Simulation summary

PBEsol+D3 gives Bi2GaSbTe6 (Cm) (remark: doubtful: it includes the strain energy of another functional's geometry) an energy of mixing from BiSbTe3 and BiGaTe3 in the C2/m structure of 17.87 meV/atom.